Calculated properties

Q: What does DFT-r2SCAN give for the 189Os Mössbauer spectrum of Nb2 Os1 Pt1 Sn2 [No. 122]?
A: The quadrupolar coupling constant at the Os nucleus is 1.72 mm/s, the zz component of the Os electric-field-gradient tensor in its principal axis system is 2.42 ×10²¹ V/m² and the (Vxx − Vyy)/Vzz at the Os site is 0.00.

Q: What does DFT-r2SCAN give for the 189Os Mössbauer spectrum of Ce6Os2Pb [C2/m]?
A: The quadrupolar coupling constant at the Os nucleus is 31.03 mm/s, the zz component of the Os electric-field-gradient tensor in its principal axis system is 43.6 ×10²¹ V/m² and the (Vxx − Vyy)/Vzz at the Os site is 0.08.

Task: estimate the r2SCAN+rVV10 result for the 189Os Mössbauer spectrum of Br4 Cl2 Os1 Tl2 [No. 12].
Answer: quadrupolar coupling constant at the Os nucleus 17.30 mm/s, zz component of the Os electric-field-gradient tensor in its principal axis system 24.3 ×10²¹ V/m² and (Vxx − Vyy)/Vzz at the Os site 0.01

Task: estimate the r2SCAN+rVV10 result for the 189Os Mössbauer spectrum of C12H8Br2N2O2Os [Pc].
Answer: quadrupolar coupling constant at the Os nucleus 27.90 mm/s, zz component of the Os electric-field-gradient tensor in its principal axis system 39.2 ×10²¹ V/m² and (Vxx − Vyy)/Vzz at the Os site 0.04